rev-vdW-DF2 gives the reaction TaBr2* + H* → TaBr* + HBr* on Si-terminated TaSi2(10-12) a r(Ta···Br) of the scissile bond in the transition structure of 3.62 Å, a Br-H bond length in the transition state (forming bond) of 1.56 Å, an absolute value of the transition-state imaginary frequency, frozen slab of 49 1/cm, a Bader charge on the adsorbate in the transition state (net) of 0.36 e and a ZPE correction to the forward barrier of -0.05 eV.
rev-vdW-DF2 predicts that the splitting of adsorbed TaBr4 into adsorbed TaBr3 and one bromine adatom on the nitrogen-terminated (10-11) plane of epsilon-phase TaN has a r(Ta···Br) of the scissile bond in the transition structure of 3.13 Å, an absolute value of the transition-state imaginary frequency, frozen slab of 40 1/cm, a Bader charge on the adsorbate in the transition state (net) of -0.66 e and a ZPE correction to the forward barrier of -0.01 eV.